DFT results

Formula & Space group & Case & Functional & Remark & Result \\
\hline
O vacancy holding one H in amorphous In-Si oxide (In:Si = 14:1) & - & averaged over sites & HISS & a learned potential made the glass; not checked against measurements & reaction energy per H of filling the vacancy from H2 gas (negative if favourable) (charge +2 when empty and +1 when filled, Fermi level at the conduction band minimum) -0.34 eV \\
*Co(CO)$_4$ decomposition to *Co(CO)$_3$ + *CO over the Si-terminated (111) facet of CoSi$_2$ already covered by 5.4 I adatoms per nm² & - & lateral cell area: 1.12 nm² & r2SCAN+rVV10//rev-vdW-DF2 & the same calculation in rev-vdW-DF2 missed its lab check on clean surfaces' barriers; the barrier may be too high, as the path starts above the reactants' lowest state & activation barrier from the adsorbed reactant 0.33 eV; energy of the transition state relative to the gas-phase reactant -1.18 eV \\
zinc-blende GaAs & F-43m & Pt on Ga's site, charge -1 & r2SCAN + T-matrix & not checked against measurements; the defect's scattering is probably a little low; a charged defect's resonance can depend on the cell's size; rough, as its electronic state depends on the k-points; sensitive to a small gap between the defect's levels & lowest resonant phonon-scattering frequency (sharp or broad, from the scattering phase shifts) 1.3 THz \\
hydroxylated ($\bar{1}$11) surface of monoclinic HfO$_2$ with 2.3 terminal and 2.3 bridging OH groups per nm² & - & surface Hf atom (bonded to 6 O, and to O of the adsorbate; 1.8 Å below the adsorbate-free surface's top heavy atom; one of 3 alike) beside intact adsorbed Ti(OMe)4, 0.76 nm⁻² coverage & r2SCAN ΔSCF on r2SCAN+rVV10 geometries & its lab check passed, but had no case like this; a bond of the surface opens; less sure for a transition metal in a compound & core-level Hf 4f7/2 binding-energy shift (relative to the substrate's own line) 0.18 eV; initial-state part of the Hf 4f7/2 shift (relative to the substrate's own line) 0.14 eV; final-state (screening) part of the Hf 4f7/2 shift (relative to the substrate's own line) 0.04 eV \\